Relaxed structures from a DFT study of interstitial H in amorphous In-Si-Zn oxide (In:Si:Zn = 3:1:2)

They can include metastable forms and reference structures, such as a clean host or a free molecule. Learned potentials proposed many of the starting structures, and made any amorphous part.

A periodic cell (HIn30O85Si10Zn20, charge -1), relaxed in r2SCAN:
146
Lattice="12.1843 0 0 0 12.1843 0 0 0 12.1843" pbc="T T T"
In 10.008 5.003 0.038
Zn 9.955 10.865 0.258
In 6.3 3.756 0.399
Zn 6.815 9.863 0.443
Zn 3.49 2.264 0.682
O 10.592 6.947 0.689
In 3.721 8.21 0.722
In 3.675 11.442 0.806
O 5.867 11.546 0.789
O 0.661 2.549 0.975
O 1.504 10.979 1.131
O 1.6 8.315 1.197
O 3.587 4.091 1.273
O 8.485 10.064 1.294
O 7.468 7.417 1.394
O 10.686 0.096 1.477
In 0.559 0.563 1.539
O 5.381 2.213 1.574
O 8.485 1.523 1.674
Zn 9.213 8.159 1.665
O 2.775 0.928 2.006
O 9.498 4.547 2.122
Si 3.102 5.316 2.132
O 1.509 5.6 2.086
O 3.995 6.692 2.058
Zn 6.493 0.747 2.211
In 0.019 7.373 2.159
O 3.915 9.774 2.233
In 0.234 3.933 2.382
O 6.632 4.505 2.371
Si 9.793 0.956 2.542
O 10.756 8.915 2.541
Zn 8.194 3.263 2.834
Zn 7.112 6.329 2.868
In 1.841 10.139 3.049
Zn 8.131 10.684 3.039
O 10.678 2.175 3.16
O 11.487 5.664 3.294
In 5.206 3.32 3.5
Si 9.893 5.366 3.492
O 6.47 11.538 3.633
O 0.626 11.938 3.636
O 9.205 0.034 3.748
O 3.518 4.938 3.693
O 6.996 2.169 3.846
O 8.965 6.663 3.753
O 0.761 8.606 3.92
In 2.402 1.027 4.099
O 0.915 2.97 4.113
Zn 4.091 6.837 4.128
In 4.911 10.226 4.083
O 5.993 6.586 4.423
O 8.563 9.527 4.546
In 10.746 9.525 4.462
O 3.142 11.202 4.456
O 9.677 4.38 4.747
O 3.729 2.464 4.767
O 3.64 8.475 5.015
In 7.651 0.735 5.235
In 11.002 2.876 5.205
In 2.253 4.104 5.238
O 5.515 4.217 5.503
O 6.119 9.275 5.514
Zn 0.031 12.05 5.594
O 10.805 7.89 5.744
In 1.631 7.999 5.658
Si 6.104 5.701 5.777
Zn 8.982 6.866 5.797
O 2.482 6.086 5.882
Si 7.666 9.655 5.892
O 10.87 10.807 6.033
O 1.8 0.722 6.145
O 8.951 2.109 6.235
O 5.856 0.966 6.28
O 7.636 5.562 6.271
Zn 2.665 11.217 6.482
O 11.496 1.416 6.574
O 0.122 4.011 6.625
O 7.625 11.138 6.561
Zn 8.112 3.755 6.83
O 1.383 9.769 6.753
In 4.807 2.65 6.853
O 5.215 6.446 6.943
O 8.227 8.485 6.893
In 4.67 8.554 6.95
O 2.847 3.532 7.244
Si 11.142 7.546 7.28
O 0.555 7.175 7.388
O 4.18 10.595 7.398
In 1.088 2.228 7.53
O 10.165 6.302 7.536
In 5.785 11.782 7.845
In 2.561 5.748 7.927
Zn 10.477 10.576 7.894
O 6.428 3.653 8.031
In 10.076 1.704 8.125
O 9.317 3.744 8.446
In 11.256 4.728 8.425
O 3.069 7.933 8.423
O 11.043 8.705 8.466
Zn 5.819 5.442 8.59
In 1.162 8.89 8.629
O 4.918 1.418 8.735
O 5.838 8.98 8.689
O 8.3 0.956 8.929
O 11.314 12.106 8.878
O 1.708 0.829 9.039
In 7.835 8.495 8.953
O 8.85 10.466 9.008
O 11.823 2.753 9.127
Zn 6.7 2.28 9.316
O 4.028 5.236 9.288
O 1.016 5.252 9.285
O 7.176 6.451 9.446
Zn 8.526 5.046 9.659
Si 8.211 11.733 9.784
Si 0.511 12.119 9.759
Zn 3.361 1.516 9.877
O 1.057 10.559 9.87
O 6.577 11.518 9.881
In 4.365 8.753 10.085
O 10.274 5.832 10.187
O 0.635 7.481 10.638
Si 3.765 4.77 10.844
Si 1.01 5.861 10.813
In 10.573 7.842 10.85
O 3.313 3.221 10.891
O 8.517 8.284 10.894
H 3.674 7.408 11.109
O 0.301 0.574 11.246
O 6.892 2.168 11.244
In 12.102 2.7 11.205
O 8.852 12.013 11.246
Zn 5.834 0.5 11.377
O 2.521 5.698 11.389
O 5.194 5.178 11.533
O 3.227 9.866 11.517
O 3.896 0.733 11.559
In 7.005 6.857 11.621
O 11.172 9.661 11.633
O 10.127 2.979 11.703
O 0.079 4.876 11.723
O 7.933 4.923 11.679
O 5.695 8.559 11.822
In 1.034 9.601 11.82
Zn 8.761 1.697 11.866

A periodic cell (HIn30O85Si10Zn20, charge -1), relaxed in HSE06:
146
Lattice="12.1843 0 0 0 12.1843 0 0 0 12.1843" pbc="T T T"
In 9.997 4.999 0.049
Zn 9.944 10.861 0.266
In 6.288 3.766 0.39
Zn 6.797 9.868 0.459
Zn 3.503 2.262 0.686
O 10.589 6.939 0.697
In 3.703 8.223 0.734
In 3.659 11.442 0.797
O 5.844 11.546 0.782
O 0.608 2.538 0.987
O 1.496 10.991 1.128
O 1.588 8.332 1.19
O 3.574 4.098 1.266
O 8.473 10.055 1.307
O 7.473 7.407 1.392
O 10.685 0.083 1.504
In 0.551 0.567 1.561
O 5.382 2.228 1.578
O 8.488 1.502 1.68
Zn 9.214 8.155 1.677
O 2.768 0.927 2.004
O 4.02 6.702 2.045
O 9.497 4.537 2.128
Si 3.13 5.329 2.129
O 1.544 5.633 2.089
Zn 6.477 0.745 2.215
In 0.018 7.393 2.154
O 3.901 9.784 2.235
In 0.309 3.968 2.362
O 6.639 4.487 2.361
Si 9.786 0.94 2.563
O 10.759 8.905 2.568
Zn 8.203 3.241 2.816
Zn 7.143 6.304 2.861
In 1.834 10.152 3.044
Zn 8.117 10.674 3.057
O 10.649 2.152 3.199
O 11.504 5.664 3.24
In 5.23 3.32 3.506
Si 9.919 5.361 3.48
O 6.445 11.524 3.623
O 0.648 11.958 3.627
O 3.543 4.952 3.687
O 8.988 6.651 3.745
O 9.179 0.021 3.758
O 6.999 2.161 3.844
O 0.786 8.61 3.918
In 2.425 1.022 4.095
O 0.922 3.02 4.112
Zn 4.135 6.85 4.108
In 4.9 10.223 4.088
O 6.02 6.57 4.42
O 3.141 11.2 4.441
In 10.731 9.495 4.482
O 8.559 9.516 4.559
O 3.739 2.467 4.739
O 9.74 4.41 4.76
O 3.652 8.46 5.025
In 7.657 0.751 5.242
In 11.039 2.901 5.197
In 2.3 4.102 5.229
O 5.513 4.221 5.512
O 6.112 9.264 5.505
In 1.651 7.99 5.647
Zn 0.017 12.07 5.568
Si 6.116 5.7 5.78
Zn 8.998 6.845 5.805
O 10.805 7.87 5.753
O 2.471 6.07 5.899
Si 7.651 9.65 5.893
O 10.895 10.789 6.02
O 1.797 0.728 6.128
O 8.944 2.113 6.245
O 5.88 1.007 6.297
O 7.645 5.549 6.266
O 7.599 11.139 6.544
Zn 2.664 11.219 6.468
O 11.49 1.43 6.558
O 0.12 4 6.656
O 1.414 9.753 6.74
In 4.814 2.668 6.871
Zn 8.103 3.749 6.858
O 5.238 6.461 6.937
O 8.212 8.49 6.903
In 4.673 8.559 6.96
O 2.848 3.511 7.225
Si 11.162 7.546 7.288
O 4.214 10.608 7.344
O 0.573 7.187 7.379
In 1.081 2.224 7.52
O 10.19 6.309 7.566
In 5.78 11.805 7.83
In 2.522 5.747 7.933
Zn 10.479 10.575 7.887
In 10.082 1.72 8.111
O 6.417 3.663 8.05
In 11.25 4.715 8.433
O 3.064 7.944 8.437
O 9.319 3.75 8.458
O 11.076 8.718 8.452
Zn 5.798 5.456 8.599
In 1.17 8.911 8.61
O 4.911 1.421 8.731
O 5.809 8.962 8.715
O 8.325 0.969 8.935
O 11.314 12.11 8.858
O 1.701 0.825 9.022
In 7.811 8.505 8.952
O 8.837 10.472 8.992
O 11.816 2.742 9.131
Zn 6.699 2.271 9.318
O 3.995 5.23 9.274
O 0.991 5.256 9.286
O 7.163 6.459 9.457
Zn 8.533 5.071 9.667
Si 0.502 12.126 9.745
O 6.58 11.545 9.849
Si 8.215 11.742 9.77
Zn 3.352 1.511 9.876
O 1.043 10.562 9.866
In 4.352 8.712 10.108
O 10.278 5.828 10.213
O 0.615 7.465 10.657
Si 3.743 4.757 10.831
Si 0.99 5.851 10.818
O 3.289 3.215 10.883
In 10.578 7.829 10.874
O 8.53 8.276 10.866
H 3.666 7.383 11.141
O 0.291 0.583 11.225
In 12.066 2.689 11.21
O 8.841 12.002 11.239
O 6.883 2.171 11.251
Zn 5.827 0.496 11.37
O 2.507 5.691 11.374
O 5.179 5.148 11.505
O 3.219 9.857 11.517
O 3.891 0.727 11.558
In 7.025 6.875 11.622
O 10.104 2.985 11.7
O 0.076 4.856 11.732
O 7.923 4.94 11.692
O 11.171 9.646 11.655
O 5.692 8.548 11.832
In 1.026 9.615 11.818
Zn 8.749 1.687 11.87

A periodic cell (HIn30O85Si10Zn20, charge -1), relaxed in r2SCAN:
146
Lattice="12.1843 0 0 0 12.1843 0 0 0 12.1843" pbc="T T T"
Zn 9.802 10.89 0.147
In 6.495 3.686 0.386
Zn 6.707 9.616 0.485
O 10.555 6.965 0.704
O 5.768 11.351 0.665
Zn 3.49 2.269 0.767
In 3.571 8.034 0.81
In 3.625 11.36 0.789
O 0.715 2.509 0.983
O 1.507 10.925 1.063
O 8.41 10.021 1.225
O 10.674 0.001 1.412
O 5.483 2.113 1.409
O 7.361 7.486 1.365
O 1.516 8.289 1.409
In 0.543 0.51 1.493
O 8.523 1.511 1.643
Zn 9.198 8.178 1.612
O 2.788 0.867 1.962
O 3.648 3.872 1.956
O 1.401 5.429 1.952
O 10.111 4.492 2.055
O 3.922 6.53 2.109
Zn 6.588 0.705 2.175
O 3.889 9.657 2.211
In 12.117 7.337 2.305
In 0.062 3.823 2.384
O 6.902 4.383 2.368
Si 2.936 5.234 2.408
Si 9.8 0.847 2.488
O 10.725 8.915 2.567
Zn 7.162 6.279 2.802
In 1.806 10.152 3.049
Zn 8.142 10.602 2.991
O 10.712 2.028 3.134
Zn 8.374 3.203 3.092
In 5.27 3.191 3.383
Si 10.061 5.324 3.498
O 6.494 11.496 3.528
O 9.011 6.53 3.645
O 0.659 11.939 3.639
O 11.619 5.754 3.681
O 9.233 12.106 3.699
O 7.033 2.026 3.828
O 3.058 5.285 4.039
O 0.694 8.718 4.043
In 4.933 10.23 3.962
In 2.365 1.127 4.051
O 0.88 2.952 4.125
Zn 4.115 6.944 4.102
O 3.215 11.266 4.318
O 6.02 6.612 4.352
O 8.56 9.336 4.405
O 9.611 4.135 4.51
In 10.735 9.608 4.472
O 3.889 2.341 4.683
O 3.629 8.469 5.118
In 10.982 2.64 5.197
In 7.697 0.66 5.281
O 5.588 4.192 5.302
In 1.757 4.389 5.399
O 6.116 9.345 5.42
Si 6.17 5.648 5.654
Zn 9.04 6.879 5.729
O 10.705 8.012 5.827
In 1.569 8.216 5.796
Si 7.706 9.595 5.765
Zn 0.351 11.85 5.845
O 7.708 5.518 6.147
O 11.039 10.733 6.148
O 2.009 0.767 6.168
O 9.072 2.074 6.199
O 2.001 6.27 6.255
Zn 3.231 11.385 6.32
O 7.945 11.059 6.359
O 6.121 1.086 6.552
O 11.618 1.294 6.644
O 0.023 3.916 6.59
O 1.731 10.173 6.633
In 4.755 2.675 6.668
Zn 8.15 3.699 6.807
O 8.067 8.361 6.774
O 5.229 6.324 6.855
In 4.861 8.44 6.878
O 2.817 3.659 7.166
O 10.44 6.246 7.427
Si 11.041 7.74 7.398
In 1.173 2.196 7.536
O 0.444 8 7.672
O 6.446 3.647 7.897
Zn 10.284 10.636 7.898
In 5.272 11.814 7.854
In 10.139 1.725 8.149
In 2.768 5.812 8.056
O 9.388 3.759 8.397
In 11.351 4.75 8.457
Zn 5.935 5.385 8.517
O 3.291 7.993 8.469
O 10.302 8.616 8.579
O 5.93 9.064 8.564
In 1.742 9.476 8.56
O 4.663 1.624 8.661
O 8.308 1.065 8.912
In 7.969 8.514 8.876
O 8.667 10.572 8.976
O 11.199 12.133 8.963
Zn 6.592 2.195 9.141
O 11.934 2.819 9.136
O 1.624 0.841 9.155
O 3.549 10.741 9.209
O 1.118 5.434 9.301
O 4.193 5.198 9.41
O 7.23 6.433 9.399
Zn 8.576 5.011 9.622
Si 8.044 11.849 9.716
O 6.401 11.724 9.759
H 3.23 11.299 9.937
Si 0.386 12.159 9.852
Zn 3.282 1.688 9.963
In 4.504 9.022 10.043
O 0.872 10.596 10.012
O 10.293 5.85 10.161
In 10.486 7.873 10.804
Si 1.075 5.96 10.862
O 0.55 7.499 10.862
O 8.387 8.315 10.923
Si 3.844 4.861 10.974
O 6.871 2.183 11.123
In 12.154 2.729 11.223
O 3.272 3.351 11.157
O 8.657 12.042 11.217
O 0.176 0.607 11.326
Zn 5.791 0.542 11.436
O 2.673 5.981 11.394
O 3.807 0.648 11.5
O 3.052 9.437 11.539
O 10.148 2.995 11.622
In 7 6.796 11.574
O 0.194 4.859 11.669
O 8.008 4.927 11.67
O 11.044 9.656 11.655
Zn 8.773 1.723 11.787
O 5.21 5.181 11.79
O 5.46 8.296 11.764
In 0.879 9.437 11.898
In 10.112 5.027 12.157

A periodic cell (HIn30O85Si10Zn20, charge -1), relaxed in HSE06:
146
Lattice="12.1843 0 0 0 12.1843 0 0 0 12.1843" pbc="T T T"
Zn 9.802 10.875 0.169
In 6.523 3.675 0.389
Zn 6.694 9.626 0.444
O 5.746 11.347 0.629
O 10.549 6.978 0.712
Zn 3.546 2.29 0.772
In 3.624 11.387 0.799
In 3.562 8.062 0.855
O 0.635 2.502 0.99
O 1.518 10.943 1.053
O 8.384 9.996 1.214
O 5.505 2.111 1.411
O 7.355 7.433 1.36
O 1.5 8.324 1.428
O 10.702 12.169 1.45
In 0.548 0.518 1.481
O 8.452 1.273 1.563
Zn 9.171 8.161 1.62
O 2.789 0.896 1.945
O 1.488 5.447 1.911
O 3.727 3.892 1.994
Zn 6.59 0.643 2.126
O 10.255 4.534 2.077
O 3.956 6.558 2.132
O 3.867 9.69 2.222
In 0.154 3.922 2.33
In 12.082 7.437 2.306
O 7.015 4.31 2.373
Si 2.996 5.247 2.424
Si 9.718 0.749 2.49
O 10.677 8.957 2.593
Zn 7.199 6.218 2.797
In 1.786 10.201 3.047
Zn 8.073 10.524 2.999
O 10.39 2.052 3.187
Zn 8.507 3.162 3.188
In 5.357 3.143 3.383
Si 10.153 5.381 3.507
O 6.442 11.453 3.5
O 9.054 6.542 3.614
O 0.675 12.019 3.613
O 11.692 5.872 3.68
O 9.22 11.972 3.7
O 7.107 1.987 3.818
In 2.39 1.147 4.037
In 4.894 10.226 3.995
O 0.814 3.006 4.097
O 3.04 5.3 4.054
Zn 4.134 6.936 4.139
O 0.674 8.802 4.061
O 6.038 6.583 4.338
O 3.19 11.274 4.318
O 8.511 9.279 4.428
In 10.67 9.631 4.495
O 9.724 4.234 4.559
O 3.954 2.294 4.658
O 3.621 8.463 5.146
In 10.989 2.661 5.183
In 7.717 0.657 5.294
O 5.615 4.174 5.288
In 1.704 4.442 5.397
O 6.075 9.328 5.444
Si 6.186 5.632 5.645
Zn 9.033 6.896 5.715
O 10.681 8.035 5.85
In 1.556 8.247 5.79
Si 7.664 9.576 5.779
Zn 0.334 11.88 5.825
O 1.986 0.808 6.138
O 7.722 5.515 6.132
O 11.028 10.757 6.141
O 9.08 2.095 6.184
O 1.982 6.302 6.269
O 7.898 11.05 6.333
Zn 3.205 11.425 6.325
O 6.164 1.132 6.571
O 11.613 1.326 6.63
O 0.033 3.923 6.61
O 1.732 10.191 6.639
In 4.759 2.686 6.654
Zn 8.147 3.703 6.831
O 5.239 6.309 6.834
O 8.04 8.359 6.796
In 4.853 8.407 6.901
O 2.807 3.673 7.124
O 10.481 6.252 7.441
Si 11.046 7.751 7.41
In 1.167 2.216 7.523
O 0.443 8.045 7.664
In 5.275 11.845 7.814
O 6.441 3.66 7.902
Zn 10.314 10.621 7.917
In 10.148 1.74 8.13
In 2.73 5.808 8.064
O 9.394 3.762 8.407
In 11.345 4.749 8.474
Zn 5.916 5.392 8.521
O 3.275 7.986 8.466
O 4.649 1.637 8.634
O 10.307 8.612 8.596
O 5.909 8.992 8.593
In 1.757 9.499 8.553
O 8.338 1.064 8.894
In 7.957 8.505 8.885
O 8.649 10.56 8.927
O 11.211 12.142 8.943
O 1.62 0.857 9.13
Zn 6.593 2.179 9.115
O 11.921 2.82 9.141
O 3.552 10.708 9.232
O 1.101 5.433 9.316
O 4.166 5.198 9.404
O 7.225 6.416 9.416
Zn 8.583 5.012 9.647
O 6.413 11.747 9.706
Si 8.057 11.842 9.676
Si 0.391 12.172 9.833
Zn 3.282 1.68 9.956
O 0.875 10.61 10.001
H 3.249 11.266 9.961
In 4.479 8.982 10.052
O 10.299 5.846 10.188
In 10.488 7.868 10.818
Si 1.071 5.944 10.882
O 0.546 7.478 10.898
O 8.392 8.297 10.912
Si 3.845 4.849 10.971
O 6.867 2.178 11.111
In 12.089 2.719 11.229
O 3.292 3.338 11.165
O 8.679 12 11.169
O 0.177 0.621 11.304
Zn 5.785 0.527 11.39
O 2.669 5.954 11.393
O 3.808 0.629 11.482
O 3.037 9.396 11.544
O 10.103 2.999 11.649
In 6.997 6.793 11.576
O 0.189 4.839 11.684
O 8.014 4.935 11.691
O 11.059 9.643 11.666
Zn 8.755 1.675 11.778
O 5.222 5.152 11.773
O 5.452 8.291 11.767
In 0.889 9.444 11.889
In 10.106 5.034 12.18
